First-principles data

At the LDA level, trigonal TiS2 (titanium sulfide) (P-3m1) shows a lowest optical-branch frequency at the BZ center (negative for an imaginary mode) of 188.2 1/cm.

According to CHGNet 0.3.0+D3(BJ) (machine-learned potential), rhombohedral AgCoO2 (silver cobalt oxide) (R-3m) ([0001] axis strained uniaxially by -0.75%) has a lowest optical-branch frequency at the BZ center (negative for an imaginary mode) of 65.64 1/cm.

At the LDA level, cubic perovskite TaAgO3 ((001) in-plane biaxial strain of -3%, no out-of-plane cell relaxation) shows a lowest optical-branch frequency at the BZ center (negative for an imaginary mode) of -171.2 1/cm.

According to PBEsol, Föppl-structure LiO ([11-20] axis strained uniaxially by +0.5%) has a lowest optical-branch frequency at the BZ center (negative for an imaginary mode) of 133.1 1/cm, a mean clamped-ion dielectric constant of 3.207 and a n∞ (orientational average) of 1.791.

According to MACE-MPA-0 (machine-learned potential), trigonal Tl2LiInCl6 (thallium lithium indium chloride) (P-3m1) has a lowest optical-branch frequency at the BZ center (negative for an imaginary mode) of -40.52 1/cm.

At the PET-MAD-S 1.6 (machine-learned potential) level, TaSi2C3 (P3m1) shows a lowest optical-branch frequency at the BZ center (negative for an imaginary mode) of 132.1 1/cm.

According to PBE+D3(BJ), α-SnO ((001) in-plane biaxial strain of +1.5%, no out-of-plane cell relaxation) has a lowest optical-branch frequency at the BZ center (negative for an imaginary mode) of 105.7 1/cm.

At the PBEsol level, a sheet of SnSe (-1% biaxial strain in its plane) shows a lowest optical-branch frequency at the BZ center (negative for an imaginary mode) of 39.21 1/cm.

At the rVV10 level, hexagonal Ga2TeSe (P-6m2) (at 3 GPa) shows a lowest optical-branch frequency at the BZ center (negative for an imaginary mode) of 30.06 1/cm.

At the PET-MAD-S 1.6 (machine-learned potential) level, tetragonal CO2 (P4_2/mnm) (at 4.5 GPa) shows a lowest optical-branch frequency at the BZ center (negative for an imaginary mode) of -328.1 1/cm.

According to GFN1-xTB (tight binding), trigonal AlGa2P2As (P3m1) has a lowest optical-branch frequency at the BZ center (negative for an imaginary mode) of 54.21 1/cm.

According to PET-OMat-S+D3(BJ) (machine-learned potential), trigonal InGa3Te4 (indium gallium telluride) (P3m1) has a lowest optical-branch frequency at the BZ center (negative for an imaginary mode) of 19.96 1/cm.